one Nb atom on free-standing pristine monolayer GaSe by r2SCAN+rVV10 (remark: this method missed its lab check) => binding energy (at its deepest site, against the free atom, positive if bound) 3.67 eV, energy relative to bulk Nb (at its deepest site) 3.09 eV
low-density a-InGaZnO4 (ρ = 5.24 g/cm³), O atom (bonded to 2 In and 2 Zn at 1.92 to 2.23 Å), undefected host, quenched structure no. 3 by r2SCAN with semicore states (remark: such values missed their lab check; a learned potential made the glass) => quadrupole coupling C_Q of ¹⁷O 1.98 MHz
hexafluorobutadiene adsorbed on a free sheet of graphene, coverage 0.77 per nm², intact by r2SCAN+rVV10 => net Bader charge on the adsorbate -0.03 e, work function change on adsorption 0.01 eV
Ga2Cl6 adsorbed on hydroxylated α-Al2O3(0001), with 15.3 bridging OH per nm², coverage 0.73 per nm², intact by ωB97M-V//r2SCAN+rVV10 (remark: not checked against measurements; partly dissociated, with a bond stretched by over 18%; at best metastable, as a reacted form is lower in r2SCAN+rVV10) => adsorption energy (negative if bound) -2.63 eV